First-principles data

Formula, Case, Method, TS distance between the H and P atoms that become bonded [Å], Transition-state interatomic distance of the C–H bond broken in the reaction [Å], "R(In-C) in the transition-state geometry, shorter of the two bonds broken [Å]", TS bond length of the longer of the two In–C bonds that are cleaved [Å], Minimum possible magnitude of the imaginary frequency at the saddle point [1/cm]
otherwise clean mixed-dimer InP(001)-(2×4) surface, "reaction C(CH3)3* → H* + CH2C(CH3)2(g) (β-hydride elimination; the group's β H atom goes to a surface P atom that is bonded to its site) at the two atoms of one dimer (In-C(CH3)3 and bare P), 2.77 nm² supercell", r²SCAN+rVV10, 1.55, 1.62, 2.38, 3.09, 821